First-principles data

Ge1 S5 Sr4 (space group #11); r2SCAN+rVV10; magnetic moment per atom: 0.00 Bohr magnetons per atom
Au1 Er3 Ge1 S7 (space group #173); PBEsol (remark: 4f moments left out); magnetic moment per atom: 0.00 Bohr magnetons per atom